First-principles data

Cs3K2AuSb2 (R-3m) by DFT-PBEsol => electron effective mass m* 0.20 mₑ
SnPbGeTe3 (Cc) by WC => electron effective mass m* 0.17 mₑ
Na₅LiO₆ (Cm, monoclinic) by DFT-PBEsol => electron effective mass m* 0.99 mₑ
Sr₂MgPbTe₄ (P2/m, monoclinic) by DFT-r2SCAN => electron effective mass m* 0.34 mₑ